Computed values

formula; space group; system; method; remark; result
alpha-germanium telluride; -; Na_i defect; r²SCAN+rVV10; this charge state isn't settled; Bader charge of the Na atom (defect charge -1) 0.80 e
2H-molybdenum diselenide; -; Na_i defect; r²SCAN+rVV10; -; Bader charge of the Na atom (defect charge +1) 0.83 e
zinc-blende InSb; F-43m; interstitial Na; r²SCAN+rVV10; -; Bader charge of the Na atom (defect charge +1) 0.81 e
tetragonal PbTiO3; P4mm; interstitial Na; r2SCAN; -; Bader charge of the Na atom (defect charge +1) 0.83 e